| Formula | Symmetry | Method | Result |
|---|---|---|---|
| SnO | P213 | r2SCAN, with faces that a learned potential relaxed and DFT didn't | formation energy of a 5 nm particle, from slabs that a learned potential relaxed and DFT didn't -1.174 eV per atom |
| Ca₇Mg₂N₆ | C2/m | r2SCAN+U | shear modulus 44 GPa; Young's modulus 113 GPa |